{"formula": "aqueous cleavage of the Si-Si bond of Si(SiH3)(CH3)(OH)-SiH3 (a cluster model of silicon with carbon) by HF", "case": "3 further explicit waters, etchant at 1 mol/L, an alternative to the lowest path found, direct path with no adduct", "xc": "LC-ωPBE-D3(BJ)/SMD//B3LYP-D4", "remark": "this method missed its lab check", "maximum Gibbs energy rise from the reactants or any minimum to a later transition state at 25 °C [kJ/mol]": 108.9}
{"formula": "HF-mediated Si–O bond scission in the SiO2 model cluster Si(OSiH3)2(OH)-OH in water", "case": "3 further explicit waters, etchant at 1 mol/L, an alternative to the lowest path found, associative path", "xc": "LC-ωPBE-D3(BJ)/SMD//B3LYP-D4", "remark": "this method missed its lab check", "maximum Gibbs energy rise from the reactants or any minimum to a later transition state at 25 °C [kJ/mol]": 66.2}
{"formula": "breaking of the Si-N bond by OH⁻(aq) in SiN_x modeled as the cluster Si(OH)3-NHSiH3", "case": "3 further explicit waters, etchant at 1 mol/L, an alternative to the lowest path found, associative path", "xc": "ωB97M-V/C-PCM//B3LYP-D4", "remark": "this method missed its lab check; ωB97M-V's Si-N barriers are far below those from measured etch rates", "maximum Gibbs energy rise from the reactants or any minimum to a later transition state at 25 °C [kJ/mol]": 63.5}
{"formula": "Si–H bond-breaking reaction of the model silicon cluster SiH(SiH3)2-H with OH⁻ in water", "case": "no further explicit waters, etchant at 1 mol/L, associative path", "xc": "r2SCAN-D4/SMD//B3LYP-D4", "remark": "this method missed its lab check; with so few waters the separated reactants lie too high, so the etchant seems too reactive", "maximum Gibbs energy rise from the reactants or any minimum to a later transition state at 25 °C [kJ/mol]": 37.7, "base-10 logarithm of the per-bond Eyring rate in s⁻¹ at 25 °C and an etchant concentration of 1 mol L⁻¹": 6.2}
{"formula": "the aqueous cleavage of the Ge-Si bond of GeH3-SiH3 (a cluster model of SiGe) by water", "case": "3 further explicit waters, in pure water, an alternative to the lowest path found, direct path with no adduct", "xc": "PBE0-D3(BJ)/SMD//B3LYP-D4", "remark": "this method missed its lab check; ωB97M-V's barriers for Ge and SiGe are far above those from measured etch rates", "maximum Gibbs energy rise from the reactants or any minimum to a later transition state at 25 °C [kJ/mol]": 191.2}
{"formula": "aqueous-phase reaction of H2O with Si(SiH3)F2-SiH3 (Si cluster model) that breaks the Si-Si bond", "case": "3 further explicit waters, in pure water, associative path", "xc": "LC-ωPBE-D3(BJ)/SMD//B3LYP-D4", "remark": "this method missed its lab check", "maximum Gibbs energy rise from the reactants or any minimum to a later transition state at 25 °C [kJ/mol]": 90.7, "base-10 logarithm of the per-bond Eyring rate (s⁻¹) in neat water at 25 °C": -3.1}
{"formula": "the aqueous cleavage of the In-O bond of In(OH)F(H2O)-OIn(OH)2(H2O) (a cluster model of In2O3) by HCl", "case": "3 further explicit waters, etchant at 1 mol/L, its parts already together, a path on which the metal first binds the new group", "xc": "r2SCAN-D4/SMD//B3LYP-D4", "remark": "this method missed its lab check; the metal has fewer neighbors than in many solids, so may react far more easily than its film; the metal may hold too few waters; ωB97M-V's barriers on metals are below measured ones; forms with a further bridge, which can be much lower, were left out", "maximum Gibbs energy rise from the reactants or any minimum to a later transition state at 25 °C [kJ/mol]": 44.7, "log10 of the reaction rate per bond in 1/s from the Eyring equation at 25 °C with the preassociated etchant complex at 1 M": 5.0}
{"formula": "hydrolytic cleavage of the tin–oxygen bond of the SnO2 model compound Sn(OH)3-OSn(OH)3 by H3O⁺ in aqueous acid", "case": "2 further explicit waters, etchant at 1 mol/L, hydrolysis", "xc": "r2SCAN-D4/SMD//B3LYP-D4", "remark": "this method missed its lab check; the metal has fewer neighbors than in many solids, so may react far more easily than its film; the metal may hold too few waters; ωB97M-V's barriers on metals are below measured ones; forms with a further bridge, which can be much lower, were left out", "maximum Gibbs energy rise from the reactants or any minimum to a later transition state at 25 °C [kJ/mol]": 55.9, "base-10 logarithm of the per-bond Eyring rate in s⁻¹ at 25 °C and an etchant concentration of 1 mol L⁻¹": 3.0}
{"formula": "aqueous-phase Si–C bond cleavage by H2O in Si(OH)3-CH2CH2SiH3 (SiC or SiCO cluster model)", "case": "3 further explicit waters, in pure water, direct path with no adduct", "xc": "LC-ωPBE-D3(BJ)/SMD//B3LYP-D4", "remark": "this method missed its lab check", "maximum Gibbs energy rise from the reactants or any minimum to a later transition state at 25 °C [kJ/mol]": 202.4, "base-10 logarithm of the per-bond Eyring rate (s⁻¹) in neat water at 25 °C": -22.7}
{"formula": "Si-O bond breaking by H3PO4 (aqueous, SiO_xN_y cluster model Si(NH2)(OH)2-OSiH3)", "case": "3 further explicit waters, etchant at 1 mol/L, associative path", "xc": "ωB97M-V/C-PCM//B3LYP-D4", "remark": "this method missed its lab check; probably overstates the barrier, as another protonated group would leave first", "maximum Gibbs energy rise from the reactants or any minimum to a later transition state at 25 °C [kJ/mol]": 70.5, "base-10 logarithm of the per-bond Eyring rate in s⁻¹ at 25 °C and an etchant concentration of 1 mol L⁻¹": 0.4}
{"formula": "breaking of the Si-N bond by H2F3⁻(aq) in SiN_x modeled as the cluster SiF3-N(SiH3)2", "case": "3 further explicit waters, etchant at 1 mol/L, associative path", "xc": "PBE0-D3(BJ)/SMD//B3LYP-D4", "remark": "this method missed its lab check; ωB97M-V's Si-N barriers are far below those from measured etch rates", "maximum Gibbs energy rise from the reactants or any minimum to a later transition state at 25 °C [kJ/mol]": 39.7, "base-10 logarithm of the per-bond Eyring rate in s⁻¹ at 25 °C and an etchant concentration of 1 mol L⁻¹": 5.8}
{"formula": "Si–H bond-breaking reaction of the model silicon cluster SiH(SiH3)2-H with HF2⁻ in water", "case": "1 further explicit water, etchant at 1 mol/L, associative path", "xc": "DLPNO-CCSD(T)/CBS//B3LYP-D4 plus ωB97M-V/SMD solvation", "remark": "this method missed its lab check; B3LYP-D4 and ωB97M-V disagree, so the saddle may be misplaced; with so few waters the separated reactants lie too high, so the etchant seems too reactive", "maximum Gibbs energy rise from the reactants or any minimum to a later transition state at 25 °C [kJ/mol]": 88.4, "base-10 logarithm of the per-bond Eyring rate in s⁻¹ at 25 °C and an etchant concentration of 1 mol L⁻¹": -2.7}